According to r2SCAN+rVV10, Rb2Tl3InCr6O24 (Cm) has a magnetic moment per atom of 0.00 μ_B/atom. According to r2SCAN+D4, (HF)$_{2}$(ClF$_{3}$) (Cm, No. 8) has a magnetic moment per atom of 0.00 μ_B/atom.